DFT results

Calculations on Al5PAs4 [I-4] with GFN1-xTB (tight binding) yield a lowest optical-branch frequency at the BZ center (negative for an imaginary mode) of 88.68 cm⁻¹.

Calculations on Li2SnF6 [P-31m] (+0.5% uniaxial strain along [11-20]) with r2SCAN yield a lowest optical-branch frequency at the BZ center (negative for an imaginary mode) of 177.3 cm⁻¹, a one-third of the trace of the high-frequency dielectric tensor of 2.169 and a zero-frequency electronic refractive index (directional average) of 1.473.

With EAM (force field), we obtain for FeCoNi2 [Pmma] a lowest optical-branch frequency at the BZ center (negative for an imaginary mode) of 116.4 cm⁻¹.

With r2SCAN, we obtain for Pb4C3Ge [P-4m2] a lowest optical-branch frequency at the BZ center (negative for an imaginary mode) of 32.95 cm⁻¹.

Calculations on AgZn2Sn [F-43m] with MACE-MPA-0 (machine-learned potential) yield a lowest optical-branch frequency at the BZ center (negative for an imaginary mode) of 66.66 cm⁻¹.

With PET-MAD-S 1.6 (machine-learned potential), we obtain for BGaAlSb3 [P3m1] a lowest optical-branch frequency at the BZ center (negative for an imaginary mode) of 48.43 cm⁻¹.

With GFN1-xTB (tight binding), we obtain for Mo4S3Se4Te [P3m1] (remark: doubtful: it relaxed to a cell whose proportions differ from the given one's by over 8%) a lowest optical-branch frequency at the BZ center (negative for an imaginary mode) of 13.73 cm⁻¹.

Calculations on CdB4Ge [Pmmm] with PET-MAD-S 1.6 (machine-learned potential) yield a lowest optical-branch frequency at the BZ center (negative for an imaginary mode) of -106.3 cm⁻¹.

With MACE-MPA-0 (machine-learned potential), we obtain for TaWCSi [C2/m] a lowest optical-branch frequency at the BZ center (negative for an imaginary mode) of 49.70 cm⁻¹.

Calculations on AuCu3-type LuGa3 (uniaxial strain ε = +4.5% along [111]) with PBE yield a lowest optical-branch frequency at the BZ center (negative for an imaginary mode) of 80.56 cm⁻¹.

With r2SCAN, we obtain for TiZrN2 [P4/mmm] a lowest optical-branch frequency at the BZ center (negative for an imaginary mode) of 224.2 cm⁻¹.

Calculations on ordered Rb0.5Na0.5HO [Pm] with PBEsol yield a lowest optical-branch frequency at the BZ center (negative for an imaginary mode) of -167.2 cm⁻¹ and a one-third of the trace of the high-frequency dielectric tensor of 2.331.

With PBEsol, we obtain for ordered CdGe0.5Si0.5O3 [R3] (uniaxial strain ε = +2.4% along [0001]) a lowest optical-branch frequency at the BZ center (negative for an imaginary mode) of 105.7 cm⁻¹, a one-third of the trace of the high-frequency dielectric tensor of 4.518, a zero-frequency electronic refractive index (directional average) of 2.126 and a birefringence (ne − no) of 0.093.

Calculations on CoPtNi2 [C2/m] with PET-OMat-S (machine-learned potential) yield a lowest optical-branch frequency at the BZ center (negative for an imaginary mode) of 120.0 cm⁻¹.

Calculations on Ga2AlAs3 [P3m1] with PBEsol yield a lowest optical-branch frequency at the BZ center (negative for an imaginary mode) of 56.43 cm⁻¹.

Calculations on HfTaNb2N4 [P2/m] with PET-OMAD-S (machine-learned potential) yield a lowest optical-branch frequency at the BZ center (negative for an imaginary mode) of -238.7 cm⁻¹.

With PET-OMat-S (machine-learned potential), we obtain for ordered In0.75Ga0.25Te0.875S0.125 [Amm2] a lowest optical-branch frequency at the BZ center (negative for an imaginary mode) of -28.10 cm⁻¹.

With LDA, we obtain for a 2D sheet of ordered GaSe0.5S0.5 a lowest optical-branch frequency at the BZ center (negative for an imaginary mode) of 61.61 cm⁻¹.

Calculations on MoAs2 [I4/mmm] with PBE+D3(BJ) yield a lowest optical-branch frequency at the BZ center (negative for an imaginary mode) of 144.9 cm⁻¹.

With LAK, we obtain for ReO3-type WO3 ((001) biaxial strain, ε = +3%) a lowest optical-branch frequency at the BZ center (negative for an imaginary mode) of -418.3 cm⁻¹.

With PET-OMat-S (machine-learned potential), we obtain for HfPdAl [F-43m] a lowest optical-branch frequency at the BZ center (negative for an imaginary mode) of 154.2 cm⁻¹.

With MACE-MPA-0 (machine-learned potential), we obtain for rutile (TiO2) (uniaxial strain ε = -2% along [001]) a lowest optical-branch frequency at the BZ center (negative for an imaginary mode) of 22.89 cm⁻¹.

Calculations on CaMgNH [I4_1md] with PET-OMAD-S+D3(BJ) (machine-learned potential) yield a lowest optical-branch frequency at the BZ center (negative for an imaginary mode) of 144.4 cm⁻¹.

Calculations on epsilon-GaTe [P-6m2] with PBE+D3(BJ) yield a lowest optical-branch frequency at the BZ center (negative for an imaginary mode) of 20.20 cm⁻¹.

Calculations on NbMo3 [Cmmm] with PBEsol yield a lowest optical-branch frequency at the BZ center (negative for an imaginary mode) of 109.0 cm⁻¹.

With r²SCAN+D3(BJ), we obtain for ordered Ga0.2Al0.8P [R3m] a lowest optical-branch frequency at the BZ center (negative for an imaginary mode) of 67.82 cm⁻¹, a one-third of the trace of the high-frequency dielectric tensor of 7.688, a zero-frequency electronic refractive index (directional average) of 2.773 and a birefringence (ne − no) of -0.008.

Calculations on In6P3As2Sb [P-4m2] with PET-OMAD-S (machine-learned potential) yield a lowest optical-branch frequency at the BZ center (negative for an imaginary mode) of 34.59 cm⁻¹.

Calculations on Ba2BiTaO6 [R-3] ((0001) biaxial strain, ε = -1.6%) with PBEsol yield a lowest optical-branch frequency at the BZ center (negative for an imaginary mode) of -58.54 cm⁻¹.

Calculations on MgPb [Pmma] with EAM (force field) (remark: doubtful: it relaxed to a cell whose proportions differ from the given one's by over 8%) yield a lowest optical-branch frequency at the BZ center (negative for an imaginary mode) of 39.35 cm⁻¹.

With r2SCAN, we obtain for AgCu2Sb [F-43m] (6 GPa) a lowest optical-branch frequency at the BZ center (negative for an imaginary mode) of 63.27 cm⁻¹.

With PBEsol, we obtain for ordered AlAs0.5Sb0.5 [P-4m2] (in the Ga2AsSb lattice) a lowest optical-branch frequency at the BZ center (negative for an imaginary mode) of 72.83 cm⁻¹.

With PET-OMat-S (machine-learned potential), we obtain for Nb4Te3 [R-3m] a lowest optical-branch frequency at the BZ center (negative for an imaginary mode) of -42.04 cm⁻¹.